Within PBE0-D3(BJ), gaseous WCl5I is found to have a μ of 0.67 D, a HOMO eigenvalue of -8.11 eV, a calculated HOMO-LUMO separation of 2.97 eV, an E_ZPE of 19.3 kJ mol⁻¹, a standard entropy S° at 298 K of 447 J/(mol K) and a harmonic IR peak position of the most intense band of 372 cm^-1. Within LDA, rutile TiO2 with 2 Al for Ti and 1 O vacancy in 16 formula units (lowest arrangement found, (110) film clamped to the lattice of RuO2, space group Cm, the ideal rutile cell's axes a ≤ b, single domain at 0 K and fixed strain) (remark: the same calculation in r2SCAN+rVV10 missed its lab check; the rutile cell can't hold a distortion that may lower it; for one orientation of the dopants; the cell is polar, so this may be a frozen ferroelectric's response; undoped rutile TiO2 comes out much too soft) is found to have a secant permittivity along the film normal between ±1 MV/cm of 61.5, an out-of-plane polarization change ΔP⊥ under a field of 1 MV/cm applied in the stiffer sense of 5.23 μC/cm2 and an electrostatic energy density stored at 1 MV/cm in the dielectrically stiffer direction along the film normal of 2.59 J/cm³. Within LAK with a full core hole on r2SCAN geometries, an O atom (neighbours Ga at 1.77 Å (which has 4 O), Ga at 1.86 Å (4 O), In at 2.10 Å (5 O); 3.3 Å from the defect) at an O vacancy (charge +2; the missing O was bonded to 1 In and 2 Ga; nearest metals Ga at 2.1 Å, In at 2.2 Å, Ga at 2.4 Å, Zn at 3.0 Å and Ga at 3.0 Å) in InGaZnO4 quenched into the amorphous state at 270 K ps⁻¹ (broadening of 1 eV, energy axis shifted so the ZnO peak matches experiment) (remark: such values missed their lab check; a learned potential made the glass; includes a lasting rearrangement of the glass) is found to have an O K-edge XANES onset energy at σ = 0.25 Mb of 532.66 eV, an O K-edge absorption centroid position in the 528–548 eV window of 538.80 eV, an O K-edge XANES peak energy (peak 1 of 3) of 534.9 eV, a hν at the 2nd of 3 O K-edge absorption maxima of 537.5 eV and an E_peak (O K-edge absorption, peak 3 of 3) of 546.9 eV. a vacancy of Se beside a vacancy of Se in the same plane in free-standing monolayer GaSe was studied in r2SCAN+rVV10, where its favoured charge state q for EF in the middle of the gap equals 0.00 e. An interstitial hydrogen atom complexed with an interstitial fluorine atom in bixbyite diindium trioxide (charge +1, spin 1/2, about C1 symmetry, nucleus: In with 5 O at 2.10 to 2.21 Å and 1 F at 2.14 Å, 4.38 Å from the atom with the most spin) was studied in HSE06 (remark: the defect's images may have set the spin's place; the isotropic part lacks core polarization), where its smallest-magnitude principal value of the ¹¹⁵In hyperfine tensor equals -134 MHz, its A(¹¹⁵In) principal value (second largest in magnitude) equals -148 MHz and its A(¹¹⁵In) principal value (largest in magnitude) equals -150 MHz. the gas-phase ion-pair formation e⁻ + TiCpCl3 → TiCl3⁻ + Cp⁺ + e⁻ was studied in ωB97M-V//ωB97X-D3(BJ) (remark: not checked against measurements), where its thermochemical onset at 0 K equals 9.09 eV. Within r2SCAN+rVV10 with PBEsol's Born charges and ε∞, a rutile TiO2 supercell of 16 formula units containing 1 titanium vacancy and 4 Ta substituting for Ti (most stable configuration found, fully relaxed cell, F222 symmetry, parent rutile axes a ≤ b, monodomain response at 0 K and fixed strain) (remark: this method missed its lab check; the rutile cell can't hold a distortion that may lower it; functionals disagree on whether it's polar; undoped rutile TiO2 comes out much too soft) is found to have a ΔD/(ε0 ΔE) along c between E = ±1 MV/cm of 153, an induced polarisation along the c axis at 1 MV/cm of 13.44 μC/cm2 and a stored energy density U under an electric field of 1 MV/cm along c of 6.38 J/cm³. Within PBEsol, the band of the symmetric Ge-H stretch of GeH3 bonded to Si (one mode per cell) at the reacting site after the step GeH4(g) → GeH3* + H* (at two neighbouring top atoms (bare Si and bare Si)) on otherwise H-terminated Si(111) (lateral cell size 1.2 nm²) (remark: not checked against measurements; the product may have lower forms) is found to have an infrared intensity per cell for polarization perpendicular to the surface of 26 km/mol. P21/c HfO2 with 6.25% of the cations replaced by Sm, charge-balanced by O vacancies at 1.56% site concentration (0 GPa, Hf30Sm2O63 quasirandom supercell, single configuration) was studied in r2SCAN+rVV10, where its monoclinic β angle equals 99.2 deg and its volume per cation site equals 34.94 Å³. Within ωB97M-V//ωB97X-D3(BJ), gaseous FeI(CO) (name: carbonyliodoiron) is found to have an energy change of the cation on relaxation from the neutral geometry of -0.56 eV. the gas-phase reaction LaCp2Cl → LaCp2 + Cl was studied in PBE0-D3(BJ) (remark: not checked against measurements), where its bond dissociation energy at 298 K (as an enthalpy) equals 515.5 kJ mol⁻¹ and its ΔS of reaction at T = 298 K and p = 1 bar equals 100 J/(mol K). Within binary-encounter-Bethe (BEB) theory on Hartree-Fock orbitals with an ωB97M-V threshold, gaseous NbO(OH)3 (name: trihydroxooxoniobium) (remark: not checked against measurements; Hartree-Fock's electronic state may differ from DFT's) is found to have a total electron-impact ionization cross section at the peak of 10.5 Å² and an electron energy at the peak of the ionisation cross section of 96 eV. A Ga atom (bonded to 6 O; 3.22 Å from the defect) at an O vacancy (charge +2; the missing O was bonded to 1 In and 2 Ga; nearest metals Ga at 1.8 Å, In at 2.3 Å, Ga at 2.7 Å, Ga at 2.8 Å and In at 3.2 Å) in amorphous In-Ga-O with In:Ga = 1:1 was studied in LAK on r2SCAN geometries (remark: such values missed their lab check; a learned potential made the glass; includes a lasting rearrangement of the glass), where its ⁷¹Ga C_Q equals -11.1 MHz. the reaction HF + In(OH)2(NHInF(OH)(H2O))(H2O) → In(OH)2(NH2)(H2O) + InF2(OH)(H2O) in water (undissociated solutes at 1 mol L⁻¹ in pure water, no explicit solvent molecules) was studied in ωB97M-V/C-PCM//B3LYP-D4 (remark: checked against only a few measurements), where its Gibbs free energy of reaction at 25 °C equals -23.3 kJ mol⁻¹. Within rev-vdW-DF2//r2SCAN+rVV10, the reaction ZnBr* + F* + SiBr4(g) → ZnBr2* + SiFBr3(g) at a top Zn atom (originally bonded to 4 F and 1 O) on fluorinated wurtzite ZnO(10-10) with 11.9 F/nm² (lateral cell area of 1.34 nm²) (remark: not checked against measurements; a state may be metastable; the surface is metastable, as it has a lower form) is found to have a ligand-uptake reaction energy of -1.00 eV. Within r2SCAN+rVV10, one Ni atom on a free-standing 1H-MoTe2 sheet with an isolated Mo vacancy (remark: not checked against measurements; assumes that the spin changes freely) is found to have a permeation barrier across the sheet, referenced to the lowest-energy site of 0.21 eV. SiClF2* on the Si-terminated hexagonal MoSi2(10-11) surface was studied in rev-vdW-DF2 (remark: this method missed its lab check; some starts fell apart, so it may be short-lived), where its formation energy relative to HF(g), SiH4(g), HCl(g) and H2(g) equals -4.01 eV. a free-standing ZrO2 slab (parent phase: polar orthorhombic Pca21, orientation: (100), cation layers: 6) (polarization along c, HCl adsorbed on both sides, 1 per side per 26 Å² surface cell) was studied in PBEsol on r2SCAN+rVV10 geometries (remark: not checked against measurements; sensitive to the arrangement of H), where its absolute value of the vacuum-level discontinuity across the film equals 0.00 eV. Within PBEsol on r2SCAN geometries, an additional potassium atom in an amorphous Si-rich SiN:H matrix with 13 atomic percent hydrogen (+1 charge state, average over supercells) (remark: not checked against measurements; the glass is a bond-switching model; a lower path may be missing) is found to have a migration barrier over 10 Å from the lowest-energy site of 5.39 eV. Within r2SCAN-D4//ωB97X-D3(BJ), gaseous FeBr(CO)2 (name: bromodicarbonyliron) (remark: not checked against measurements; a ground state's spin is unsure) is found to have a vertical IE of 8.42 eV, an adiabatic IE of 8.21 eV, a vertical electron affinity of 1.97 eV and an adiabatic EA of 2.57 eV. Within HSE06, S-decorated O vacancy near the interface of amorphous SiO2 on amorphous InGaZnO4 (interface model 2) (a-SiO2 side of interface 1, d = 1.7 Å) (remark: one site in one model; this method missed its lab check) is found to have a +2/0 CTL referenced to the VBM of amorphous InGaZnO4 of 1.47 eV. Within PBEsol + Landauer transport, O at the asymmetric 52.2° grain boundary (3 -4 0)/(2 -11 10) (Σ75) in fcc Ir (minimum-energy arrangement found, solute density 1.8 atoms nm⁻²) (remark: the same calculation in r2SCAN missed its lab check on pure metals' clean boundaries; the solute changed the boundary's structure) is found to have a solute-induced increase in specific grain boundary resistance of 0.064 fΩ m², a resistance–area product (RA) of 0.637 fΩ m², a mean electron reflection probability for incidence from the (3 -4 0) grain of 56.9 %, a mean electron reflection probability for incidence from the (2 -11 10) grain of 56.2 % and a G/A (Landauer) of 0.8883 ×10¹⁵ S/m². Within HSE06 on r2SCAN geometries, an H atom (neighbours Zn at 1.72 Å (which has 4 O), In at 2.38 Å (5 O); nearest O at 2.33 and 2.63 Å) with the most spin in its sphere at interstitial H (charge 0; as H on metal; nearest metals Zn at 1.7 Å, In at 2.4 Å, Zn at 3.0 Å, In at 3.2 Å and Zn at 3.2 Å) in amorphous phase of In-Ga-Zn-O with 4:2:3 cation stoichiometry (remark: a learned potential made the glass; the structure isn't a minimum in HSE06; this form is never the stable one in HSE06) is found to have a site-projected s spin magnetisation (PAW sphere) of 0.248 electrons. Within LAK on r2SCAN geometries, an In atom (neighbours O at 2.05, 2.13, 2.17 and 2.18 Å; H at 1.84 Å; nearest metal Zn at 3.05 Å; 1.84 Å from the defect) at an O vacancy holding one H (charge 0; as H on metal; the missing O was bonded to 3 In; nearest metals In at 2.0 Å, In at 2.2 Å, In at 2.4 Å, Zn at 3.4 Å and Zn at 3.5 Å) in amorphous phase of In-Ga-Zn-O with 3:1:2 cation stoichiometry (remark: a learned potential made the glass; it may ionize in a larger cell; this form is never the stable one in HSE06) is found to have a site-projected s spin magnetisation (PAW sphere) of 0.028 electrons, a p-projected spin density integrated over the atomic PAW sphere of 0.031 electrons and a l = 2 spin population in the atom's PAW augmentation sphere of 0.003 electrons.